rhombohedral SrCrF₆ (R3̄)
functional: PBEsol+DMFT
largest lasting magnetic moment of any d shell in the paramagnetic regime: 1.969 Bohr magnetons
largest equal-time local magnetic moment of any d shell: 2.206 Bohr magnetons

orthorhombic Sc₂TiN (Immm)
functional: PBEsol+DMFT
largest lasting magnetic moment of any d shell in the paramagnetic regime: 0.144 Bohr magnetons
largest equal-time local magnetic moment of any d shell: 1.566 Bohr magnetons
mass enhancement m*/m: 1.086

RuB (P-6m2)
functional: PBEsol+DMFT
largest lasting magnetic moment of any d shell in the paramagnetic regime: 0.000 Bohr magnetons
largest equal-time local magnetic moment of any d shell: 1.508 Bohr magnetons
mass enhancement m*/m: 1.127

tetragonal Fe₂CoPtNi₂ (P4mm), -1.6% biaxial strain in the (110) plane
functional: PBEsol+DMFT
largest lasting magnetic moment of any d shell in the paramagnetic regime: 2.442 Bohr magnetons
largest equal-time local magnetic moment of any d shell: 2.711 Bohr magnetons

trigonal V₃MoSe₂Te₆ (P3m1)
functional: PBEsol+DMFT
largest lasting magnetic moment of any d shell in the paramagnetic regime: 0.786 Bohr magnetons
largest equal-time local magnetic moment of any d shell: 2.002 Bohr magnetons
mass enhancement m*/m: 1.738

cubic NbIrCo₄ (F4̄3m)
functional: PBEsol+DMFT
largest lasting magnetic moment of any d shell in the paramagnetic regime: 0.612 Bohr magnetons
largest equal-time local magnetic moment of any d shell: 1.740 Bohr magnetons
mass enhancement m*/m: 1.819

cubic SrPdF₆ (Fm3̄m)
functional: PBEsol+DMFT
largest lasting magnetic moment of any d shell in the paramagnetic regime: 0.146 Bohr magnetons
largest equal-time local magnetic moment of any d shell: 0.999 Bohr magnetons

monoclinic ordered Hf₀.₅Ti₀.₅SeTe (P2/m), +1% uniaxial strain along [010]
functional: PBEsol+DMFT
largest lasting magnetic moment of any d shell in the paramagnetic regime: 0.100 Bohr magnetons
largest equal-time local magnetic moment of any d shell: 1.506 Bohr magnetons
mass enhancement m*/m: 1.107